First-principles data

ZnAuInO4 (R3m), on the lattice of ZnAuGaO4 by GGA-PBEsol => calculated VBM–CBM gap 0.00 eV
LiNb$_{2}$AgO$_{6}$ (R32, no. 155), [0001] axis strained by +2%, remaining dimensions unchanged by HSE06@PBE => calculated VBM–CBM gap 3.30 eV
Al$_{3}$P$_{2}$As (P3m1, no. 156), +1% [0001] uniaxial strain by HSE06@PBE => calculated VBM–CBM gap 2.26 eV
ScSbSeTe$_{2}$, sheet, strained +1.2% along both in-plane axes by revTPSS => calculated VBM–CBM gap 0.78 eV
La$_{3}$AgAu$_{2}$O$_{6}$ (C2/m, no. 12) by revPBE => calculated VBM–CBM gap 2.97 eV
MgZnCl4 (C2/m), +1.6% biaxial strain in the (100) plane, other dimensions held by PBEsol+D3 => calculated VBM–CBM gap 4.49 eV
spinel NiCo$_{2}$S$_{4}$ by RPBE => calculated VBM–CBM gap 0.00 eV [measured: band gap 0 eV (spinel, metallic, no gap)]
AlTaO$_{4}$ (Cmmm, no. 65) by GW (G0W0@LDA) => calculated VBM–CBM gap 3.68 eV